Simulation summary

r2SCAN+rVV10 on rescaled r2SCAN geometries run on cubic ScAl3 in No. 221, argon interstitial, Ar displaces one Al atom and takes its lattice site, in equilibrium with Ar at 1 bar, neglecting compound formation (remark: not checked against measurements; the small cell strains the interstitial, raising its energy) finished: log10 of the argon solubility (atoms per host atom) at 100 °C = -112.9, log10 of the argon solubility (atoms per host atom) at 400 °C = -65.2, log10 of the argon solubility (atoms per host atom) at 800 °C = -43.1
PBEsol on rescaled r2SCAN geometries run on cubic AlNi in No. 221, argon interstitial, Ar partial pressure 1 bar, compound phases not considered (remark: not checked against measurements; the small cell strains the interstitial, raising its energy) finished: log10 of the argon solubility (atoms per host atom) at 100 °C = -154.0, log10 of the argon solubility (atoms per host atom) at 400 °C = -88.2, log10 of the argon solubility (atoms per host atom) at 800 °C = -57.6